With DFT (PBEsol), we obtain for rhombohedral ordered Mg₀.₂₅Cd₀.₅Zn₀.₂₅Se (R3m, rhombohedral) an a-axis lattice constant of 4.194 Å and a c of 41.27 Å.